Q: What does r²SCAN+D3(BJ) give for a Te-for-S substitution (next to 2 Mo and 1 Ta) in Ta2NbMoS8 (Pmm2) (1 of 16 replaced)?
A: The density of states within about 0.4 eV of the Fermi level is 0.513 states/eV per atom.

Q: What does GGA-PBEsol give for Al substituting for Fe in hcp Fe (P63/mmc) (1 in 36) (remark: doubtful)?
A: The density of states within about 0.4 eV of the Fermi level is 1.209 states/eV per atom, the spin polarisation near the Fermi level is 0.78 % and the largest spin moment on one atom is 0.985 μB.

Q: What does HSE06+D3(BJ) give for Se substituting for Te (site 1 of 2) in Sn2S3Te (P1) (1 in 4)?
A: The density of states within about 0.4 eV of the Fermi level is 0.052 states/eV per atom.

Task: estimate the GGA-PBEsol result for a Mn-for-Ni substitution in TaNiAgAl (F-43m) (1 of 8 replaced).
Answer: density of states within about 0.4 eV of the Fermi level 0.481 states/eV per atom, spin polarisation near the Fermi level -0.84 %, net spin moment of the cell 0.680 μB and largest spin moment on one atom 0.947 μB

Q: What does HSE06 hybrid DFT give for S substituting for Te (next to 1 Ag and 3 Ga) in AgGaTe2 (R3m) (1 in 14)?
A: The density of states within about 0.4 eV of the Fermi level is 0.155 states/eV per atom.

Q: What does HSE06 hybrid DFT give for a neutral Zn-on-Sc antisite defect in Sc2RhZn (Fm-3m) (supercell of 32 atoms)?
A: The density of states within about 0.4 eV of the Fermi level is 0.475 states/eV per atom.

Q: What does GGA-PBEsol give for a Ga-for-Si substitution in YMn2Si2 (I4/mmm) (doped with 10% gallium)?
A: The density of states within about 0.4 eV of the Fermi level is 0.641 states/eV per atom, the spin polarisation near the Fermi level is -9.38 %, the net spin moment of the cell is 17.56 μB and the largest spin moment on one atom is 1.923 μB.

Task: estimate the HSE03 result for Nb substituting for Ti in TiSi2 (C2/c) (1 in 10).
Answer: density of states within about 0.4 eV of the Fermi level 0.249 states/eV per atom

Task: estimate the AM05 result for a Zn-for-In substitution in MgPt2In (P4/mmm) (1 of 8 replaced).
Answer: density of states within about 0.4 eV of the Fermi level 0.278 states/eV per atom

Task: estimate the DFT-LDA result for Y5SbSe4 (C2/m).
Answer: density of states within about 0.4 eV of the Fermi level 0.487 states/eV per atom

Q: What does v2-sregTM give for RhPd2Pt6 (Immm)?
A: The density of states within about 0.4 eV of the Fermi level is 1.615 states/eV per atom.

Task: estimate the DFT-LDA result for a Cd-for-Pt substitution in PtTe2 (platinum ditelluride) (P-3m1) (1 of 9 replaced).
Answer: density of states within about 0.4 eV of the Fermi level 0.435 states/eV per atom

Task: estimate the r2SCAN meta-GGA result for a neutral Pd-on-Ca antisite in Ca2RhPdN (P4/mmm) (40-atom cell).
Answer: density of states within about 0.4 eV of the Fermi level 0.414 states/eV per atom

Task: estimate the GGA-PBEsol result for a vanadium-for-Ta substitution (12-fold site) in Ta3B4 (Immm) (1 of 15 replaced).
Answer: density of states within about 0.4 eV of the Fermi level 0.290 states/eV per atom

Q: What does GGA-PBEsol give for the neutral Rh self-interstitial in YRh2As2 (P4/nmm) (supercell of 30 atoms)?
A: The density of states within about 0.4 eV of the Fermi level is 0.525 states/eV per atom.

Task: estimate the SCAN+rVV10 result for a Lu-for-Mo substitution in MoP (molybdenum phosphide) (P3m1) (1 of 18 replaced).
Answer: density of states within about 0.4 eV of the Fermi level 0.399 states/eV per atom

Q: What does r2SCAN meta-GGA give for ZrTi6Sn4 (C2/m)?
A: The density of states within about 0.4 eV of the Fermi level is 0.976 states/eV per atom.

Task: estimate the HISS result for Mo5Cr3N8 (P3m1).
Answer: density of states within about 0.4 eV of the Fermi level 0.217 states/eV per atom

Task: estimate the rVV10 result for a neutral Mn vacancy (next to 4 Cr and 4 V) in VCr2Mn3 (P4/mmm) (supercell of 24 atoms).
Answer: density of states within about 0.4 eV of the Fermi level 1.252 states/eV per atom

Task: estimate the HSEsol result for a neutral vanadium vacancy (site 1 of 5) in V11Mo (Immm) (supercell of 24 atoms).
Answer: density of states within about 0.4 eV of the Fermi level 1.079 states/eV per atom

Q: What does r2SCAN meta-GGA give for ordered VSnS2.5Se1.5 (Pm)?
A: The density of states within about 0.4 eV of the Fermi level is 0.434 states/eV per atom, the spin polarisation near the Fermi level is 67.26 % and the largest spin moment on one atom is 1.303 μB.

Task: estimate the BLYP result for Y2Pd3Ga4Al (P-4m2).
Answer: density of states within about 0.4 eV of the Fermi level 0.510 states/eV per atom

Q: What does r²SCAN+SOC give for a Ca-for-Mo substitution in MoAs2 (molybdenum diarsenide) (C2/m) (doped with 25% calcium)?
A: The density of states within about 0.4 eV of the Fermi level is 0.290 states/eV per atom.

Task: estimate the HSEsol result for Hf2NiSi2 (C2/m) (remark: doubtful: the average over energy may be far from the value at the Fermi level itself, and can even change the other way).
Answer: density of states within about 0.4 eV of the Fermi level 0.366 states/eV per atom

Task: estimate the HSE06 hybrid DFT result for a Zn-for-Al substitution in MgLa2Al (P4/mmm) (1 of 8 replaced).
Answer: density of states within about 0.4 eV of the Fermi level 0.641 states/eV per atom

Q: What does HSE06+D3(BJ) give for a neutral S-on-Pt antisite defect (site 1 of 5) in ordered PtSSe0.8Te0.2 (P3m1) (supercell of 45 atoms)?
A: The density of states within about 0.4 eV of the Fermi level is 0.150 states/eV per atom.

Q: What does r2SCAN meta-GGA give for a neutral Al vacancy in Zr6FeAl2 (P-62m) (supercell of 27 atoms)?
A: The density of states within about 0.4 eV of the Fermi level is 1.077 states/eV per atom.

Task: estimate the GAM result for Mo substituting for Ru in Ru2CoNi2Al5 (P4/mmm) (1 in 8).
Answer: density of states within about 0.4 eV of the Fermi level 0.518 states/eV per atom, spin polarisation near the Fermi level 2.32 % and net spin moment of the cell 1.838 μB

Q: What does DFT-LDA give for a Br-for-Te substitution (next to 2 Cu and 2 Zr) in Cu2ZrTe3 (C2/m) (1 of 12 replaced)?
A: The density of states within about 0.4 eV of the Fermi level is 0.270 states/eV per atom.

Task: estimate the r2SCAN meta-GGA result for a Cl-for-C substitution in Ti3CN2 (P2_1/m) (1 of 4 replaced).
Answer: density of states within about 0.4 eV of the Fermi level 0.371 states/eV per atom

Q: What does HSE06 hybrid DFT give for a neutral Nb vacancy (site 3 of 3) in Nb5Ru3 (P4/mmm) (supercell of 32 atoms)?
A: The density of states within about 0.4 eV of the Fermi level is 0.688 states/eV per atom.

Q: What does GGA-PBEsol give for a Cu-for-Pt substitution in Co4Pt4Ni (I4/mmm) (1 of 12 replaced)?
A: The density of states within about 0.4 eV of the Fermi level is 1.070 states/eV per atom, the spin polarisation near the Fermi level is -45.70 %, the net spin moment of the cell is 26.55 μB and the largest spin moment on one atom is 1.876 μB.